Calculated properties

Crystal, Space group, Case, Functional, Remark, Result
Ba3Zn2Si4, C2/m, -, r²SCAN, -, plasma energy ħω_p 2.0 eV; root-mean-square Fermi velocity 0.39 ×10⁶ m/s; D(EF) including both spins 0.25 per eV per atom; electron-phonon coupling strength 0.28; electron-phonon coupling parameter for transport 0.30; phonon energy ħω where cumulative λtr(ω) reaches λtr/2 17 meV
Ni2ZnGe, Fm-3m, -, r²SCAN, -, plasma energy ħω_p 7.0 eV; root-mean-square Fermi velocity 0.71 ×10⁶ m/s; logarithmic moment ωln of the Eliashberg function 10 meV; α²F(ω)/ω-weighted RMS phonon energy 14 meV; electron-phonon coupling constant λ times mean square phonon energy 110 meV²; phonon energy at 50% of the integrated e-ph coupling strength λ 11 meV
titanium borate (TiBO3), C2/c, -, r2SCAN+U, -, specific isochoric heat capacity cv at T = 298 K 0.723 J g⁻¹ K⁻¹
CdGaSbS, R3m, -, r2SCAN+rVV10 and r2SCAN, -, elastic tensor component C11 100 GPa; elastic tensor component C12 38.6 GPa; elastic tensor component C13 33.8 GPa; elastic tensor component C33 110 GPa; elastic tensor component C44 20.4 GPa; elastic tensor component C14 -8.3 GPa
SbAs2P, Pm, at 300 K, r2SCAN+rVV10, -, upper cut-off frequency enclosing 50% of the integrated spectral thermal conductivity κ(ω) for 100 nm grains 67 1/cm; upper cut-off frequency enclosing 90% of the integrated spectral thermal conductivity κ(ω) for 100 nm grains 111 1/cm
Y2CrO6, I-42m, -, r²SCAN, signs depend on the cell's orientation, piezoelectric modulus e14 -0.92 C/m²; piezoelectric modulus e36 -0.25 C/m²
tetragonal silver indium selenide, -, -, r2SCAN+rVV10, -, "rms vibrational amplitude of silver in the c direction at 298 K 0.210 Å; root mean square atomic displacement (Ag, ⊥ c, 298 K) 0.215 Å; rms vibrational amplitude of indium in the c direction at 298 K 0.135 Å; root mean square atomic displacement (In, ⊥ c, 298 K) 0.140 Å; rms vibrational amplitude of selenium in the c direction at 298 K 0.159 Å; root mean square atomic displacement (Se, ⊥ c, 298 K) 0.144 Å"
Mg3SeS2, Cc, holes, HSE06 with spin–orbit coupling, -, Seebeck coefficient α for a doping density of 1e+18/cm³ at 600 K 736 uV/K; Seebeck coefficient α for a doping density of 1e+19/cm³ at 600 K 538 uV/K; Seebeck coefficient α for a doping density of 1e+20/cm³ at 600 K 341 uV/K; Seebeck coefficient α for a doping density of 1e+21/cm³ at 600 K 156 uV/K
SrNi2Fe(PO4)3, Imma, -, r2SCAN+U, -, mean on-site interatomic force constant (IFC) for Sr 91 N/m; mean on-site interatomic force constant (IFC) for Ni 201 N/m; mean on-site interatomic force constant (IFC) for Fe 274 N/m; mean on-site interatomic force constant (IFC) for P 984 N/m; mean on-site interatomic force constant (IFC) for O 339 N/m
Ho(SeO3)F, P21/c, at 600 K, r²SCAN, -, κL along a 2.0 W m-1 K-1; b-axis lattice thermal conductivity 1.6 W m-1 K-1; κ_lat (c axis) 1.5 W m-1 K-1
Ba2MgReN4, P21/m, at 300 K, r²SCAN, "metallic, and in good metals electrons carry most of the heat; the lattice part leaves out scattering by electrons, so may be too high", lattice thermal conductivity 4.7 W m-1 K-1; isotopically pure κph 4.7 W m-1 K-1; κL at 100 nm grain size 2.8 W m-1 K-1; thermal diffusivity α (lattice only) 2.4 mm²/s; isochoric heat capacity Cv 1.97 MJ/(m³ K); heat-capacity-weighted anharmonic phonon linewidth as a percentage of frequency 1.8
Sr3PtO6, R-3, -, r²SCAN, -, mean on-site interatomic force constant (IFC) for Sr 118 N/m; mean on-site interatomic force constant (IFC) for Pt 710 N/m; mean on-site interatomic force constant (IFC) for O 153 N/m
Rh(SO4)F, P-1, -, r²SCAN, -, calculated direct band gap 1.67 eV
Pr2O2Te, I4/mmm, -, HSE06, -, electronic part of the relative permittivity (εel) 6.02; optical refractive index 2.45; birefringence Δn 0.241; reflectance in the transparent region below the gap 0.177; electronic polarizability 16.4 Å³ per formula unit
Fe2Ga2S5, P-3m1, -, r2SCAN+rVV10, without LO-TO splitting, top zone-centre optical mode 428 1/cm
BaMg2Bi2, P-3m1, holes, r2SCAN with spin–orbit coupling, "The undoped crystal's own electrons and holes change the coefficient by 10 μV/K or more up to 10¹⁸ per cm³ at 600 K and up to 10¹⁹ at 900 K, and the second set's often at heavier doping and lower temperature too. Those values hang on the gap, and on giving electrons and holes the same relaxation time. r2SCAN usually makes a gap too narrow. HSE06 gives these bands a gap of 0.50 eV", Seebeck coefficient α for a doping density of 1e+18/cm³ at 300 K 348 uV/K; Seebeck coefficient α for a doping density of 1e+19/cm³ at 300 K 185 uV/K; Seebeck coefficient α for a doping density of 1e+20/cm³ at 300 K 66 uV/K
FeVSe2, P-4m2, -, r2SCAN+rVV10, -, magnetic moment per atom 0.2 μB per atom
AgC2S2O6F6, P-1, -, r2SCAN+rVV10 and HSE06, -, electronic part of the relative permittivity (εel) 2.60; ionic dielectric constant 1.49; optical refractive index 1.61; birefringence Δn 0.279; reflectance in the transparent region below the gap 0.055; electronic polarizability 18.5 Å³ per formula unit
LuAgSi, P-62m, -, HSE06 with spin–orbit coupling, -, ni(300 K) 2.6e+20 per cm³; ni(600 K) 3e+20 per cm³; ni(900 K) 3.7e+20 per cm³
CdBeO2, Pna21, -, r²SCAN, signs depend on the cell's orientation, ionic part of the EO coefficient r33 1.06 pm/V; ionic part of the EO coefficient r13 -0.88 pm/V; ionic part of the EO coefficient r51 -0.74 pm/V; ionic part of the EO coefficient r23 -0.93 pm/V; ionic part of the EO coefficient r42 -0.68 pm/V
Ti3Ni4Bi2Sb2, I-42m, -, r2SCAN with spin–orbit coupling, "The undoped crystal's own electrons and holes change the coefficient by 10 μV/K or more up to 10¹⁹ per cm³ at 600 K and up to 10²⁰ at 900 K, and the second set's often at heavier doping and lower temperature too. Those values, of which some even have their sign reversed, hang on the gap, and on giving electrons and holes the same relaxation time. HSE06 gives these bands a gap of 0.63 eV", "Sa (undoped, 300 K) 630 uV/K; Sa (undoped, 600 K) 229 uV/K; Sa (undoped, 900 K) 75 uV/K; undoped thermopower at 300 K with ∇T along c -1094 uV/K; undoped thermopower at 600 K with ∇T along c -576 uV/K; undoped thermopower at 900 K with ∇T along c -344 uV/K"
clinopyroxene magnesium metagermanate, C2/c, -, r²SCAN, -, average linear thermal expansion coefficient at 1000 K 10.4 10⁻⁶/K; average linear thermal expansion coefficient at 1300 K 10.6 10⁻⁶/K
YCu2Ge2, I4/mmm, -, r²SCAN, -, pressure dependence ∂νi/∂P of the highest-frequency vibration 4.5 cm-1/GPa; γi of the highest-frequency mode 1.88; min. Grüneisen γ (modes ≥ 50 cm-1) 1.87; bulk modulus (K) 110 GPa
BaNb2O3(PO4)2, R-3m, electrons, r2SCAN with spin–orbit coupling, -, Seebeck coefficient α for a doping density of 1e+18/cm³ at 900 K -784 uV/K; Seebeck coefficient α for a doping density of 1e+19/cm³ at 900 K -586 uV/K; Seebeck coefficient α for a doping density of 1e+20/cm³ at 900 K -391 uV/K; Seebeck coefficient α for a doping density of 1e+21/cm³ at 900 K -210 uV/K